When the Cl_O–Nb_Zr pair in monoclinic ZrO2 (charge -1, spin 1/2, on the O site with 3 Zr at a mean 2.09 Å, about C1 symmetry, nucleus: Zr with 6 O at 2.03 to 2.26 Å and 1 Cl at 2.61 Å, 3.62 Å from the atom with the most spin) is calculated with HSE06 (remark: not checked against measurements; the sign means little, as η is near 1), the CQ(⁹¹Zr) is -36.3 MHz and the η is 0.94.